First-principles data

Q: What does r2SCAN+rVV10 give for a surface Ga atom (bonded to 3 As, and to Cl of the adsorbate; 0.2 Å below the adsorbate-free surface's top heavy atom) beside reacted SiCl4 (split into Cl3Si (on As) and Cl (on Ga)) on bare GaAs(110) (coverage 0.74 per nm²) (remark: other products may be lower)?
A: The shortest Ga–As bond is 2.42 angstrom, the max. Ga-As bond distance is 2.57 angstrom and the substrate–adsorbate bond distance d(Ga–Cl) is 2.18 angstrom.